Calculated properties

## bare Ru(0001) slab, C atom (bonded to H and 2 C; one of 2 alike) of intact adsorbed Mo(C6H6)2, adsorption density 0.99 nm⁻²
r²SCAN on r²SCAN+rVV10 geometries results
remark: partly dissociated, with a bond stretched by over 18%; at best metastable, as a reacted form is lower
Bader charge of C (ground state): -0.17 e
Bader charge of C (with the core hole, counting its charge): -1.26 e
adsorbate's gain of Bader electrons with the core hole (which overstates the charge transfer): 0.91
range of the initial-state C 1s shifts over the like atoms (highest less lowest): 0.09 eV